First-principles data

Compound & System & Functional & Energy relative to the unstrained structure [meV per atom] & Average of the two in-plane principal stresses (tension taken as positive) [GPa] \\
\hline
anosovite-type tritantalum pentanitride & +0.75% isotropic strain within the (010) plane & PET-OMAD-S (machine-learned potential) & 1.975 & 3.200 \\